DFT results

Formula & System & Method & Remark & VBM relative to the vacuum level above [eV] & CB edge position vs. top vacuum level [eV] \\
\hline
AbA-BcB-AbA-CaC-AcA-stacked 5-layer WSe$_2$ & stacking sequence read from the bottom up, capital letters denote anions & rev-vdW-DF2 & not checked against measurements & -5.023 & -3.998 \\
a 5-layer stack of MoS2 in AbA BcB CaC AcA CaC stacking & sites lettered from the bottom, anions in capitals & DFT (LDA) & not checked against measurements & -5.457 & -4.657 \\